Simulation summary

Crystal & Case & Method & Remark & Result \\
\hline
clean Co(0001) surface & reaction Mo(NtBu)2(NMe2)2 → Mo(NtBu)(NMe2)2* + NtBu* (Mo(NtBu)2(NMe2)2 = bis(tert-butylimido)bis(dimethylamido)molybdenum), 1.47 nm² cell & r2SCAN+rVV10 & - & Mo–N separation at the saddle point for the bond that breaks 2.73 Å; TS imaginary frequency (lower bound) 97 cm^-1; zero-point energy of the transition state less that of the separated reactants -0.02 eV \\
amorphous HfO2 with 6.7 OH per nm² & reaction HfCl4 → HfCl4* (between the inhibitors) at a full inhibitor layer of pinacolborane (bound by HBpin + H* → BC6H12O2* + H2; 3.3 per nm²), less one molecule per cell,, 1.19 nm² cell, gas at 10 Pa & transition-state theory on HSE06-D3(BJ)//r2SCAN+rVV10 & not checked against measurements; from a constrained structure, not a true saddle; one patch of a glass that a learned potential made; the product can fall back, so it assumes a further step that takes 1 s; the top may be a constrained point on the way into the layer; with estimated vibrations & log10(net TOF / s⁻¹) at 150 °C, without competing reactions 4.2; log10(net TOF / s⁻¹) at 250 °C, without competing reactions 4.1; log10(net TOF / s⁻¹) at 350 °C, without competing reactions 2.7 \\